orthorhombic BaY2MnO5 [Pnma] by r2SCAN+U -> incompressibility 132 GPa